Calculated properties

Cleavage through a sheet of Mn on Cu sites in the (111) plane of Cu in Fm-3m (18.09 Mn per nm² or 1 per primitive cell of the plane, neutral cell, cut between atomic planes 2.06 Å apart) was studied in r²SCAN+rVV10 on r²SCAN geometries (remark: not checked against measurements), where its change in the rigid work of separation per Mn atom (from the pure crystal's) equals 0.09 eV, its peak traction (in rigid separation, estimated at r2SCAN's peak opening) equals 25.5 GPa and its relative change in the peak traction (from the pure crystal's, estimated at r2SCAN's peak opening) equals 6.1 %.
Cleavage through a sheet of Mn on Ir sites in the (111) plane of Ir in Fm-3m (3.91 Mn per nm² or 1 per 4 primitive cells of the plane, neutral cell, cut between atomic planes 2.22 Å apart) was studied in PBEsol on rescaled r²SCAN geometries (remark: not checked against measurements), where its change in the rigid work of separation per Mn atom (from the pure crystal's) equals 0.17 eV, its peak traction (in rigid separation, estimated at r2SCAN's peak opening) equals 43.7 GPa and its relative change in the peak traction (from the pure crystal's, estimated at r2SCAN's peak opening) equals -2.4 %.